crystal & case & method & remark & result \\
\hline
sigma-5 (310)[001] symmetric tilt grain boundary in fcc Ir with B impurity & substitutional at the most open Ir site, one solute per 0.94 nm² & DFT (r2SCAN) & this method missed its lab check; the solute relaxes over 1 Å off that site & impurity segregation energy, bulk Ir interstitial site as zero (negative = exothermic segregation) -0.21 eV \\
isolated Rh adatom on the clean, Ti-terminated TiN(111) surface & - & r2SCAN+rVV10 & this method missed its lab check on metal adatoms; the slab's magnetism may be an artefact & energy of adsorption from the free atom (negative for stable adsorption) -6.167 eV \\
the gas-phase reaction Zn(C2H5)F → ZnHF + C2H4 & - & transition-state theory on PBE0-D3(BJ) with Lindemann falloff & the same calculation in ωB97M-V missed its lab check on main-group rates & log10 of the pressure-dependent rate constant in s⁻¹ at 300 °C and 100 Pa of N$_2$ -8.0 \\
gas-phase reaction Al(CH3O)(CH3)2 → Al(CH3)2 + CH3O & - & RPBE//PBE0-D3(BJ) & not checked against measurements & molar reaction enthalpy at 298 K 423.7 kJ/mol \\